HSE06-D3(BJ)//r2SCAN+rVV10 gives the etch step (*O)3Si(CH3) + CF3(g) → (*O)3Si(CH2•) + CHF3(g) (CF3• taking H) on α-cristobalite SiO2(101) with 4.9 single silanols per nm² (1.63 nm² cell) a theoretical Eg of the thin slab before reaction, surface states included of 7.57 eV, a HOMO level of the slab before the etch step (E_vac = 0) of -8.83 eV, a vacuum-referenced lowest unoccupied eigenvalue of the slab prior to the step of -1.27 eV, a theoretical transition-state bandgap of the thin slab with surface states of 3.06 eV, a theoretical electronic band gap of the thin slab model at the end of the step, including surface states, with any evolved gas removed of 4.04 eV and a top of the slab's occupied states relative to vacuum at the end of the step, with any evolved gas removed of -6.93 eV. r2SCAN+rVV10 gives the etch step (*Si)2(*SiCl)SiCl → the surface without it + SiCl2(g) (SiCl2 leaving, with its neighbour's Cl; doped with P; P in place of a subsurface Si, two bonds from the site) on Si(100)-(2×1), with one Cl on each dimer atom (1.18 nm² cell) (remark: for the first to leave a perfect terrace; for very heavy doping, and the dopant's effect is uncertain by about 0.1 eV; its k-points omit Γ, so the gap may be too wide) a theoretical electronic band gap of the thin slab model at the end of the step, including surface states, with any evolved gas removed of 0.51 eV.